Relaxed structures from a DFT study of interstitial O near the interface of amorphous HfO2 on amorphous InGaZn4O7

They can include metastable forms and reference structures, such as a clean host or a free molecule. Learned potentials proposed many of the starting structures, and made any amorphous part.

A periodic cell (Ga11Hf40In11O158Zn44, net moment 2 μB), relaxed in r2SCAN:
264
Lattice="11 0 0 0 11 0 0 0 26.5684" pbc="T T T"
O 4.303 8.645 0.113
O 7.436 1.924 0.335
O 10.919 7.077 0.53
O 2.917 6.463 0.654
In 1.562 2.469 0.881
O 9.723 9.436 0.886
O 6.637 8.871 1.027
Zn 7.323 7.055 1.127
Zn 0.126 10.775 1.08
Zn 5.702 1.939 1.23
O 6.156 5.49 1.347
O 5.284 0.079 1.425
O 1.274 4.439 1.482
Zn 2.795 8.34 1.477
O 1.883 9.989 1.452
In 7.917 10.399 1.621
Zn 4.397 5.987 1.951
Zn 3.411 0.025 2.1
O 0.023 1.561 2.053
Zn 10.167 7.881 2.182
O 2.778 1.839 2.464
O 5.572 3.069 2.722
O 8.941 4.013 2.675
Zn 6.987 4.325 2.681
Zn 5.473 9.012 2.662
O 8.439 7.138 2.776
Ga 9.497 2.317 2.862
O 4.127 7.718 2.871
O 8.476 0.808 2.981
Zn 1.498 5.116 3.236
O 3.503 5.339 3.604
O 0.153 6.486 3.655
O 6.945 9.783 3.663
Zn 1.125 1.735 3.765
In 3.819 3.181 3.778
O 10.204 9.138 3.897
O 4.105 10.434 3.906
In 9.113 5.626 4.136
Zn 9.642 0.003 4.431
Zn 5.833 0.208 4.427
O 1.798 3.488 4.449
Zn 8.189 8.543 4.405
O 10.206 1.942 4.623
O 7.148 4.822 4.614
O 2.2 8.331 4.597
Ga 3.588 6.961 4.65
Ga 0.397 7.985 4.751
O 1.508 0.307 5.092
O 5.051 2.002 5.091
Ga 2.841 9.993 5.134
Zn 6.419 3.306 5.471
O 8.306 7.123 5.675
O 5.091 7.357 5.66
Zn 1.118 4.641 5.92
O 10.122 4.944 5.891
Zn 6.554 6.099 6.068
O 8.883 10.421 6.107
Zn 9.649 3.045 6.167
O 2.457 6.078 6.229
O 6.025 10.829 6.425
Ga 1.217 1.319 6.609
O 0.124 7.931 6.569
Zn 5.411 8.946 6.722
Zn 4.691 1.267 6.826
O 7.816 2.421 6.75
O 5.394 4.493 6.86
O 3.368 9.488 6.875
Ga 7.699 0.508 6.968
O 0.556 2.986 6.974
In 9.511 6.567 7.333
Zn 10.214 9.585 7.289
O 2.877 1.141 7.461
Zn 3.762 5.29 7.494
Zn 2.035 7.681 7.513
O 0.144 0.285 7.7
O 7.673 5.511 7.986
O 6.383 8.332 8.34
In 6.628 3.652 8.411
O 5.273 2.031 8.53
Ga 2.696 10.467 8.463
Zn 0.684 3.89 8.74
O 10.723 5.574 8.748
O 9.434 8.414 8.72
O 7.723 0.283 8.776
O 3.529 6.901 8.819
O 1.525 9.078 8.838
O 2.647 4.163 8.891
Zn 3.329 2.358 9.208
Ga 0.257 0.933 9.428
Zn 4.657 8.373 9.426
In 6.758 6.466 9.593
O 4.223 10.262 9.601
Zn 5.762 0.558 9.661
O 10.688 2.603 9.813
In 7.737 9.351 9.786
O 2.049 0.774 9.86
O 5.365 4.909 10.024
In 10.972 8.952 10.27
Zn 8.287 1.365 10.435
O 7.387 3.131 10.416
In 3.311 5.53 10.442
O 10.125 10.885 10.381
Ga 10.298 5.926 10.475
O 6.063 8.004 10.844
O 8.445 6.134 10.88
O 4.085 2.108 11.043
O 0.551 7.129 11.07
O 6.929 10.986 11.115
Zn 5.583 3.369 11.349
O 8.952 8.866 11.486
In 3.321 10.991 11.527
Zn 8.424 4.285 11.639
O 10.425 4.562 11.733
Zn 10.776 2.634 11.767
O 1.58 9.805 11.933
O 2.292 4.608 12.067
O 3.711 6.905 12.091
Zn 2.062 7.968 12.173
Zn 9.423 10.626 12.231
O 9.094 1.607 12.296
Zn 2.746 2.681 12.388
Zn 8.294 7.399 12.539
Ga 5.174 7.961 12.544
O 4.705 9.745 12.584
Zn 6.371 10.787 12.948
O 1.021 1.839 12.974
Zn 0.577 5.454 13.072
O 5.141 4.021 13.155
O 6.536 7.043 13.415
O 3.71 0.947 13.459
O 8.175 4.119 13.563
Zn 3.49 5.138 13.595
Zn 1.034 10.878 13.683
O 6.537 1.623 13.784
O 1.377 7.132 13.776
Ga 8.266 2.284 13.851
O 9.53 6.683 13.884
O 10.193 9.986 13.879
Zn 6.472 5.101 13.97
Zn 10.734 8.138 14.323
O 7.14 9.596 14.296
O 2.949 3.222 14.395
O 10.926 4.288 14.64
Zn 4.064 10.27 14.599
Hf 4.799 2.244 14.671
O 4.5 8.231 14.743
O 2.164 9.74 14.883
Hf 1.131 2.71 14.983
O 9.294 1.54 15.183
Hf 9.266 5.275 15.335
O 3.1 5.772 15.41
Hf 2.561 7.73 15.42
Hf 8.726 10.333 15.374
Hf 6.485 7.859 15.529
O 0.965 0.876 15.601
O 7.241 5.911 15.608
O 4.75 0.703 16.022
O 5.1 3.785 16.023
O 8.449 8.36 16.122
O 8.176 3.782 16.228
O 0.625 7.947 16.156
O 7.522 0.462 16.559
O 10.237 10.013 16.62
O 1.823 3.327 16.814
Hf 1.291 10.295 16.864
O 5.343 6.568 17.017
O 5.852 9.102 17.029
Hf 3.373 4.648 17.089
O 9.788 6.036 17.126
Hf 8.714 2.083 17.203
O 2.871 8.793 17.194
Hf 6.57 4.724 17.36
Hf 10.084 8.044 17.467
Hf 5.82 0.068 17.669
O 10.229 3.523 18.041
O 1.91 0.714 18.093
Hf 4.428 7.928 18.194
O 10.11 1.045 18.307
O 7.206 2.85 18.306
O 2.93 6.227 18.285
Hf 0.876 2.32 18.528
O 4.853 4.263 18.487
O 7.649 5.835 18.742
O 0.3 9.414 18.653
O 8.727 8.672 18.917
O 7.442 0.261 19.03
O 4.696 9.884 18.983
O 5.065 1.493 19.226
O 2.275 3.8 19.242
Hf 9.541 5.11 19.168
O 0.25 6.862 19.303
Hf 9.329 10.612 19.57
O 5.585 7.392 19.821
Hf 4.145 3.239 20.081
Hf 1.809 5.691 20.061
Hf 7.619 7.645 20.24
Hf 7.16 1.978 20.285
O 8.606 3.629 20.345
Hf 1.034 8.79 20.377
O 0.573 2.006 20.531
O 2.731 7.595 20.57
O 2.364 10.325 20.581
Hf 4.328 10.973 20.576
O 10.912 4.68 20.71
O 8.924 1.119 20.858
O 8.952 6.395 20.915
O 5.872 3.417 21.088
O 10.84 10.372 21.061
O 3.295 1.678 21.189
O 3.559 5.045 21.162
O 8.307 9.519 21.286
O 6.122 0.541 21.483
Hf 9.935 2.751 21.582
Hf 4.651 7.377 21.662
Hf 1.54 0.734 21.837
O 4.713 9.431 21.882
O 6.697 7.929 22.113
O 10.904 8.023 22.052
O 1.369 5.981 22.277
Hf 10.199 5.918 22.444
Hf 6.664 9.979 22.637
O 7.887 2.599 22.707
O 5.667 5.888 22.699
Hf 6.505 4.072 22.938
Hf 9.843 9.94 22.878
O 10.802 1.172 22.972
O 1.73 3.31 22.963
O 1.599 9.764 23.021
Hf 2.945 4.749 23.118
O 10.289 3.979 23.183
O 3.499 7.285 23.348
O 8.241 5.524 23.425
Hf 1.469 7.745 23.46
O 8.223 10.962 23.533
O 4.575 3.491 23.585
O 2.329 1.037 23.791
O 8.75 8.349 23.805
Hf 7.067 7.103 24.103
O 10.888 6.756 24.433
O 6.018 8.945 24.441
O 5.698 0.789 24.46
Hf 0.529 2.534 24.48
O 10.738 9.698 24.742
Hf 7.675 1.519 24.808
Hf 3.979 1.926 24.81
Zn 9.067 4.188 24.844
O 7.094 3.643 24.938
O 2.388 5.692 24.852
O 9.53 2.148 25.034
Hf 1.796 10.46 25.025
O 5.554 6.211 25.294
O 2.08 8.433 25.283
Hf 3.817 7.176 25.472
O 2.31 2.977 25.589
O 10.878 4.14 25.721
Hf 9.807 8.121 25.653
O 3.614 0.073 25.783
O 8.146 7.011 25.915
O 0.772 0.905 26.049
Hf 5.507 10.144 26.08
Zn 5.879 4.5 26.224
O 7.523 10.904 26.16
O 4.781 2.909 26.405
Hf 1.049 5.596 26.424

A periodic cell (Ga11Hf40In11O158Zn44, charge -2), relaxed in r2SCAN:
264
Lattice="11 0 0 0 11 0 0 0 26.5684" pbc="T T T"
O 4.366 8.493 0.259
O 10.899 7.071 0.491
O 2.907 6.416 0.651
O 7.901 1.734 0.87
In 1.365 2.448 0.861
O 9.735 9.42 0.869
Zn 0.202 10.687 1.081
Zn 7.262 7.096 1.172
Zn 5.925 1.897 1.33
O 6.12 5.507 1.3
O 5.224 0.105 1.441
O 6.642 8.919 1.413
O 1.203 4.424 1.481
In 7.979 10.509 1.473
Zn 2.824 8.272 1.557
O 1.9 9.908 1.559
O 10.759 1.449 1.973
Zn 4.358 5.913 1.976
Zn 3.385 0.047 2.142
Zn 10.177 7.822 2.155
O 2.566 1.793 2.453
Ga 9.043 2.114 2.514
O 5.432 3.138 2.661
O 8.802 3.916 2.673
Zn 6.885 4.362 2.684
O 8.472 7.047 2.763
O 4.119 7.624 2.956
Zn 5.443 8.979 2.95
Zn 1.457 5.088 3.237
O 8.067 0.581 3.269
O 3.441 5.265 3.616
O 0.127 6.48 3.642
Zn 0.854 1.758 3.722
In 3.697 3.087 3.741
O 10.155 9.124 3.901
O 4.135 10.449 3.934
In 9.104 5.506 4.11
Zn 8.266 8.407 4.287
Zn 5.947 0.239 4.444
O 1.689 3.447 4.435
O 6.64 9.347 4.438
O 10.022 1.894 4.503
Zn 9.56 10.981 4.499
O 7.101 4.814 4.608
O 2.174 8.331 4.564
Ga 3.541 6.897 4.687
Ga 0.382 7.977 4.744
O 1.498 0.347 5.046
O 5.011 2.003 5.06
Ga 2.815 9.999 5.124
Zn 6.357 3.307 5.463
O 8.311 7.053 5.679
O 4.99 7.235 5.8
Zn 1.098 4.606 5.919
O 10.116 4.903 5.872
Zn 9.631 2.992 6.06
Zn 6.548 6.061 6.067
O 2.402 6.057 6.206
Zn 5.969 8.893 6.311
O 8.952 10.495 6.251
O 6.057 10.936 6.502
Ga 1.255 1.314 6.586
O 0.121 7.928 6.566
Zn 4.687 1.286 6.828
O 7.803 2.473 6.768
O 5.391 4.461 6.879
O 3.148 9.497 6.886
Ga 7.722 0.583 7.022
O 0.507 2.938 6.961
In 9.528 6.543 7.311
Zn 10.257 9.572 7.342
Zn 3.787 5.353 7.435
O 2.892 1.202 7.475
Zn 2.059 7.753 7.477
O 0.326 0.199 7.751
O 7.696 5.486 7.983
O 6.49 8.366 8.191
In 6.644 3.647 8.414
Ga 2.617 10.481 8.457
O 5.282 2.049 8.555
Zn 0.69 3.882 8.711
O 10.735 5.572 8.739
O 3.566 6.911 8.748
O 7.759 0.331 8.827
O 9.462 8.393 8.755
O 2.642 4.184 8.875
O 1.556 9.018 8.963
Zn 4.709 8.447 9.094
Zn 3.343 2.383 9.2
Ga 0.274 0.94 9.449
In 6.772 6.489 9.53
O 4.211 10.276 9.549
Zn 5.754 0.536 9.631
O 10.692 2.609 9.8
In 7.764 9.371 9.761
O 2.064 0.793 9.888
O 5.377 4.95 10.024
In 10.979 8.947 10.323
O 7.378 3.161 10.435
In 3.321 5.574 10.394
O 10.15 10.889 10.401
Zn 8.242 1.39 10.481
Ga 10.293 5.936 10.456
O 6.077 8.068 10.688
O 8.441 6.166 10.862
O 4.075 2.142 11.055
O 0.522 7.114 11.148
O 6.9 10.997 11.124
Zn 5.568 3.407 11.342
O 8.944 8.9 11.497
In 3.344 10.991 11.511
Zn 8.413 4.323 11.63
O 10.412 4.572 11.718
Zn 10.761 2.653 11.756
O 2.292 4.66 12.037
O 3.736 6.929 12.047
O 1.597 9.823 11.966
Zn 2.1 7.992 12.187
Zn 9.431 10.652 12.242
O 9.085 1.626 12.304
Zn 2.716 2.719 12.345
Ga 5.226 7.98 12.364
Zn 8.319 7.418 12.533
O 4.713 9.725 12.566
O 1.016 1.858 12.953
Zn 0.581 5.512 13.03
Zn 6.352 10.814 12.958
O 5.143 4.064 13.148
O 6.526 7.102 13.353
O 3.733 0.92 13.464
O 8.171 4.156 13.549
Zn 3.481 5.157 13.586
Zn 1.063 10.896 13.686
O 6.533 1.659 13.783
O 1.414 7.167 13.796
Ga 8.258 2.324 13.856
Zn 6.466 5.154 13.945
O 9.555 6.718 13.872
O 10.208 10.009 13.885
O 2.938 3.225 14.329
Zn 10.769 8.166 14.333
O 7.138 9.642 14.308
O 10.931 4.325 14.609
Zn 4.081 10.28 14.619
Hf 4.787 2.263 14.664
O 4.499 8.284 14.831
O 2.176 9.76 14.911
Hf 1.124 2.736 14.963
O 9.301 1.579 15.173
Hf 9.273 5.304 15.317
O 3.104 5.788 15.407
Hf 8.739 10.366 15.375
Hf 2.588 7.752 15.463
Hf 6.477 7.91 15.522
O 0.967 0.898 15.581
O 7.242 5.959 15.564
O 4.776 0.744 16.035
O 5.066 3.81 16.001
O 8.463 8.4 16.113
O 8.169 3.815 16.194
O 0.641 8.007 16.176
O 7.557 0.487 16.574
O 10.237 10.062 16.641
O 1.868 3.332 16.768
Hf 1.302 10.317 16.864
O 5.363 6.603 17.023
O 5.892 9.141 17.048
Hf 3.378 4.676 17.101
O 9.817 6.092 17.083
Hf 8.727 2.137 17.202
O 2.893 8.83 17.235
Hf 6.573 4.735 17.337
Hf 10.081 8.091 17.472
Hf 5.856 0.122 17.69
O 10.292 3.582 17.9
O 1.924 0.753 18.064
O 7.153 2.826 18.242
Hf 4.474 7.968 18.212
O 10.114 1.105 18.318
O 2.951 6.273 18.29
Hf 0.884 2.356 18.494
O 4.861 4.29 18.477
O 7.684 5.766 18.666
O 0.303 9.448 18.664
O 8.728 8.685 18.933
O 4.74 9.917 18.997
O 7.46 0.286 19.062
Hf 9.567 5.141 19.103
O 5.076 1.515 19.229
O 2.28 3.848 19.188
O 0.266 6.896 19.296
Hf 9.352 10.639 19.567
O 5.647 7.472 19.862
Hf 4.156 3.262 20.069
O 8.733 3.555 20.101
Hf 1.821 5.714 20.066
Hf 7.196 2.032 20.316
Hf 7.654 7.784 20.378
Hf 1.052 8.808 20.387
O 0.608 2.031 20.492
O 2.382 10.354 20.521
Hf 4.342 0.01 20.576
O 2.756 7.612 20.591
O 10.914 4.714 20.692
O 8.962 1.101 20.885
O 8.902 6.387 20.932
O 5.858 3.466 21.075
O 10.876 10.387 21.061
O 3.302 1.707 21.171
O 3.537 5.017 21.161
O 8.378 9.547 21.302
O 6.127 0.58 21.509
Hf 9.947 2.782 21.538
Hf 4.676 7.468 21.695
Hf 1.552 0.743 21.798
O 10.905 8.018 22.041
O 4.645 9.519 21.958
O 6.662 8.114 22.214
O 1.363 5.973 22.281
O 7.93 2.792 22.38
Hf 10.194 5.922 22.446
O 5.77 5.927 22.59
Hf 9.78 10.013 22.841
O 10.832 1.163 22.926
Hf 6.493 10.186 22.895
O 1.734 3.307 22.973
Hf 6.536 4.083 22.959
O 1.688 9.713 22.957
Hf 2.96 4.737 23.119
O 10.296 3.978 23.162
O 3.499 7.192 23.324
Hf 1.47 7.729 23.449
O 8.252 5.535 23.507
O 8.225 0.081 23.569
O 4.589 3.485 23.607
O 2.345 1.019 23.754
O 8.706 8.409 23.824
Hf 7.044 7.129 24.092
O 5.749 0.645 24.362
O 10.873 6.754 24.426
Hf 0.553 2.471 24.46
O 5.764 8.799 24.532
O 10.782 9.658 24.671
Zn 9.115 4.092 24.822
Hf 4.031 1.899 24.855
O 7.176 3.483 24.934
O 2.409 5.664 24.866
Hf 1.826 10.43 24.943
O 9.562 2.061 25.032
Hf 7.766 1.404 25.154
O 5.547 6.066 25.206
O 2.166 8.422 25.255
Hf 3.87 7.145 25.457
O 2.354 2.874 25.628
Hf 9.778 8.145 25.627
O 10.946 4.082 25.706
O 3.63 10.994 25.744
O 0.794 0.823 26.032
O 8.056 7.15 25.954
O 7.424 10.592 26.047
Zn 5.925 4.414 26.212
Hf 5.437 10.053 26.214
O 5.047 2.683 26.346
Hf 1.056 5.592 26.416

A periodic cell (Ga11Hf40In11O158Zn44, charge -1, net moment 1 μB), relaxed in r2SCAN:
264
Lattice="11 0 0 0 11 0 0 0 26.5684" pbc="T T T"
O 4.353 8.625 0.102
O 10.963 7.072 0.548
O 2.975 6.436 0.627
In 1.546 2.505 0.835
O 9.734 9.434 0.818
O 6.708 8.9 0.91
Zn 0.104 10.813 1.041
Zn 7.33 7.049 1.121
Zn 5.852 1.835 1.336
O 6.187 5.489 1.347
O 7.735 2.654 1.363
Zn 2.807 8.339 1.405
O 1.861 9.979 1.35
O 5.19 0.005 1.503
O 1.327 4.47 1.464
In 7.958 10.359 1.607
O 10.934 1.626 1.928
Zn 4.434 5.963 1.984
Zn 3.317 0.045 2.128
Zn 10.18 7.902 2.18
O 2.652 1.848 2.485
Zn 5.434 9.095 2.515
Ga 9.28 2.31 2.567
Zn 7.061 4.17 2.588
O 5.407 3.199 2.651
O 9.053 4.135 2.776
O 8.427 7.232 2.768
O 4.134 7.759 2.831
O 8.585 0.654 2.994
Zn 1.45 5.153 3.224
O 3.443 5.403 3.618
O 6.853 9.772 3.649
Zn 0.955 1.845 3.719
O 0.117 6.513 3.66
In 3.727 3.201 3.773
O 10.197 9.154 3.906
O 3.988 10.508 3.951
In 9.046 5.721 4.157
Zn 5.753 0.176 4.421
Zn 8.169 8.631 4.417
Zn 9.745 0.054 4.456
O 10.117 2.015 4.529
O 1.737 3.538 4.458
O 7.072 4.85 4.519
Ga 3.569 7.038 4.593
O 2.163 8.362 4.589
Ga 0.369 7.994 4.762
O 1.369 0.335 5.071
O 5.023 2.026 5.057
Ga 2.735 10.045 5.154
Zn 6.368 3.348 5.423
O 8.229 7.167 5.682
O 5.022 7.386 5.676
Zn 1.055 4.69 5.925
O 10.06 5 5.905
Zn 6.488 6.124 6
Zn 9.598 3.083 6.061
O 8.854 10.446 6.084
O 2.384 6.109 6.269
O 5.981 10.85 6.429
Ga 1.161 1.355 6.592
O 0.071 7.957 6.576
O 7.765 2.451 6.719
Zn 5.361 8.974 6.722
Zn 4.648 1.304 6.792
O 5.375 4.537 6.843
Ga 7.664 0.537 6.939
O 3.302 9.512 6.878
O 0.489 3.012 6.96
In 9.463 6.589 7.34
Zn 10.165 9.611 7.282
O 2.833 1.165 7.431
Zn 3.729 5.322 7.468
Zn 1.995 7.688 7.524
O 0.132 0.288 7.706
O 7.661 5.518 8.009
O 6.349 8.352 8.339
In 6.615 3.664 8.382
O 5.239 2.056 8.505
Ga 2.659 10.485 8.455
Zn 0.65 3.91 8.72
O 9.395 8.436 8.721
O 7.703 0.305 8.754
O 10.707 5.606 8.753
O 3.516 6.912 8.833
O 2.619 4.175 8.885
O 1.507 9.079 8.86
Zn 3.304 2.373 9.196
Ga 0.24 0.948 9.426
Zn 4.633 8.388 9.433
Zn 5.745 0.578 9.623
In 6.733 6.476 9.597
O 4.202 10.281 9.587
O 10.675 2.617 9.815
In 7.702 9.369 9.782
O 2.035 0.789 9.852
O 5.351 4.91 10.025
In 10.939 8.956 10.261
Zn 8.274 1.369 10.429
O 7.374 3.133 10.402
In 3.303 5.53 10.437
O 10.113 10.898 10.384
Ga 10.279 5.933 10.481
O 6.045 8.013 10.849
O 8.427 6.139 10.888
O 4.072 2.115 11.033
O 6.898 0.004 11.094
O 0.515 7.147 11.094
Zn 5.574 3.371 11.339
O 8.927 8.885 11.485
In 3.327 10.997 11.519
Zn 8.41 4.281 11.63
O 10.414 4.564 11.732
Zn 10.766 2.637 11.767
O 1.589 9.815 11.937
O 2.286 4.612 12.066
O 3.704 6.906 12.093
Zn 2.054 7.972 12.168
Zn 9.429 10.631 12.239
O 9.084 1.604 12.296
Zn 2.738 2.682 12.381
Zn 8.298 7.406 12.541
Ga 5.167 7.959 12.56
O 4.71 9.749 12.587
Zn 6.383 10.785 12.94
O 1.016 1.837 12.967
Zn 0.576 5.454 13.066
O 5.141 4.019 13.153
O 6.543 7.036 13.412
O 3.708 0.948 13.455
O 8.176 4.111 13.557
Zn 3.485 5.132 13.601
Zn 1.052 10.869 13.682
O 6.54 1.62 13.786
O 1.393 7.123 13.777
Ga 8.27 2.279 13.864
O 9.54 6.678 13.879
O 10.208 9.975 13.878
Zn 6.475 5.094 13.966
Zn 10.749 8.126 14.328
O 7.164 9.592 14.283
O 2.946 3.218 14.381
O 10.932 4.277 14.63
Zn 4.078 10.269 14.594
Hf 4.8 2.242 14.669
O 4.518 8.216 14.726
O 2.185 9.728 14.884
Hf 1.133 2.697 14.978
O 9.316 1.531 15.181
Hf 9.274 5.262 15.327
O 3.111 5.76 15.427
Hf 2.584 7.718 15.42
Hf 8.745 10.323 15.375
Hf 6.506 7.848 15.528
O 0.981 0.859 15.594
O 7.255 5.895 15.603
O 4.764 0.695 16.015
O 5.099 3.771 16.028
O 8.465 8.347 16.118
O 8.193 3.759 16.221
O 0.647 7.941 16.156
O 7.536 0.461 16.544
O 10.251 9.994 16.627
O 1.837 3.311 16.802
Hf 1.311 10.274 16.862
O 5.376 6.568 17.015
O 5.872 9.102 17.013
Hf 3.385 4.636 17.113
O 9.81 6.021 17.107
Hf 8.731 2.07 17.22
O 2.902 8.773 17.19
Hf 6.599 4.711 17.369
Hf 10.105 8.021 17.471
Hf 5.842 0.07 17.667
O 10.249 3.51 18.049
O 1.943 0.693 18.079
Hf 4.467 7.92 18.195
O 10.149 1.025 18.292
O 7.236 2.851 18.322
O 2.969 6.225 18.311
Hf 0.903 2.299 18.514
O 4.882 4.262 18.491
O 0.344 9.374 18.647
O 7.683 5.801 18.73
O 8.755 8.654 18.924
O 7.485 0.272 19.012
O 4.725 9.876 18.972
O 5.086 1.481 19.206
O 2.308 3.793 19.213
Hf 9.567 5.104 19.178
O 0.258 6.81 19.29
Hf 9.356 10.598 19.569
O 5.631 7.409 19.833
Hf 4.182 3.221 20.082
Hf 1.826 5.66 20.083
Hf 7.204 1.976 20.319
Hf 7.655 7.681 20.303
O 8.65 3.621 20.365
Hf 1.071 8.774 20.387
O 0.619 1.98 20.509
O 2.744 7.557 20.615
O 2.391 10.309 20.576
Hf 4.354 10.962 20.566
O 10.941 4.656 20.729
O 8.979 1.109 20.845
O 8.965 6.384 20.939
O 5.897 3.413 21.088
O 10.868 10.334 21.054
O 3.331 1.663 21.182
O 3.56 4.98 21.19
O 8.335 9.511 21.291
O 6.154 0.517 21.446
Hf 10.004 2.733 21.571
Hf 4.685 7.36 21.678
Hf 1.576 0.718 21.853
O 4.716 9.431 21.89
O 10.95 7.968 22.05
O 6.705 7.966 22.164
O 1.399 5.917 22.3
Hf 10.203 5.885 22.482
O 5.735 5.87 22.649
O 7.855 2.525 22.657
Hf 6.608 10.02 22.716
O 10.823 1.127 22.945
O 1.696 3.193 22.909
Hf 9.889 9.864 22.864
Hf 6.534 4.05 22.962
O 1.621 9.704 23.012
Hf 2.912 4.623 23.126
O 10.283 3.934 23.2
O 8.266 5.475 23.449
O 3.571 7.308 23.365
Hf 1.535 7.69 23.459
O 4.602 3.452 23.579
O 8.279 10.885 23.577
O 2.369 0.958 23.782
O 8.83 8.26 23.784
Hf 7.107 7.067 24.11
O 5.739 0.598 24.269
Hf 0.515 2.447 24.495
O 10.947 6.698 24.452
O 6.072 8.896 24.504
Hf 7.747 1.496 24.696
O 10.773 9.661 24.737
Hf 4.05 1.87 24.819
O 2.449 5.664 24.82
O 7.146 3.551 24.942
Zn 9.117 4.128 24.916
Hf 1.838 10.405 25.032
O 9.537 2.084 25.1
O 5.608 6.113 25.271
O 2.109 8.371 25.292
O 2.371 2.927 25.533
Hf 3.906 7.137 25.466
O 10.966 4.101 25.726
Hf 9.859 8.076 25.651
O 3.664 0.03 25.766
O 8.191 6.984 25.919
O 0.81 0.878 26.009
Hf 5.546 10.174 26.074
Zn 5.948 4.383 26.29
O 7.306 0.376 26.387
O 4.999 2.66 26.355
Hf 1.103 5.611 26.396
